First-principles data

At the ωB97M-V//r2SCAN+rVV10 level, the reaction N-H* + MoO2Cl2 → N-MoO2Cl* + HCl at a full inhibitor layer of 1,2-ethanedithiol (bound by ethanedithiol + NH2* → C2H5S2* + NH3; 3.4 per nm²), less one molecule per cell, on amorphous Si3N4 with 4.3 NH2 and 4.3 NH per nm² (1.16 nm² cell) (remark: not checked against measurements; its edge-sharing tetrahedra may be unusually reactive; one patch of a glass that a learned potential made; the reference layer relaxed to a lower form; the slab has a lower form) shows a reaction energy with the products still adsorbed, referenced to the separated reactants of -0.48 eV and a net reaction energy with reactants and products at infinite separation of -0.16 eV.
According to DFT (r2SCAN), an isolated [0001] nanowire with a diameter of 1.07 nm, made of hexagonal TaN [P$\bar{6}$m2] (longitudinal transport at 300 K, one 24-atom Ta$_{12}$N$_{12}$ unit per period) (remark: not checked against measurements; magnetic here, unlike the bulk, perhaps spuriously; functionals differ widely on its moments) has a G$_{ball}$ of 5.61 G₀, a conductance per unit cross-section in the ballistic limit of 0.485 ×10¹⁵ S/m², a ballistic conductance per unit area relative to bulk of 20.5, a (σ/τ)/(σ/τ)_bulk at equal constant τ of 25.4 and a fraction of the ballistic conductance carried by the more conductive spin channel of 50 %.